Simulation summary

Zn4SeS3 (P-43m), Au_Zn center, an ordered alloy, in the growth that favours it most, with chemical potentials relative to the elements of -0.26 eV for Au and -1.7 eV for Zn by r2SCAN with HSE06 band edges + a polaron self-interaction correction (remark: not checked against measurements) → defect formation energy at the valence band maximum (q = 0) 1.44 eV
zincblende GaSb (F-43m), gallium-site vanadium, in the growth that favours it most, with chemical potentials relative to the elements of -0.36 eV for V and -0.29 eV for Ga by r2SCAN+rVV10 with HSE06 band edges (remark: an unsure finite-size correction; not checked against measurements) → defect formation energy at the valence band maximum (q = 0) 1.27 eV, defect formation energy at the valence band maximum (q = -1) 2.04 eV, defect formation enthalpy with the Fermi energy at midgap 1.27 eV
MgZn3Se4 (P-43m), Na_Mg center, an ordered alloy, in the growth that favours it most, with chemical potentials relative to the elements of -1.96 eV for Na and -2.9 eV for Mg by r2SCAN with HSE06 band edges + a polaron self-interaction correction (remark: not converged with the cell's size; not checked against measurements) → defect formation energy at the valence band maximum (q = 0) 1.33 eV
1T-HfS2 (P-3m1), K_i center, in the growth that favours it most, with chemical potentials relative to the elements of -1.95 eV for K by r2SCAN+rVV10 with HSE06 band edges + a hydrogenic model with r2SCAN's band mass (remark: a lower state may be missing; not converged with the cell's size; not checked against measurements) → defect formation energy at the valence band maximum (q = 0) 1.77 eV